First-principles data

Task: estimate the BEEF-vdW on rev-vdW-DF2 geometries result for an ordered monolayer of the sulfonic acid C4H10O3S (R-SO3H → RSO3* + ½ H2, R = butyl) on unmodified nickel (111) (3.85 molecules per nm², 1 per cell) (remark: not checked against measurements; uncertain by about 0.2 μB).
Answer: change in the ferromagnetic slab's spin moment on coating 0.2 μB per molecule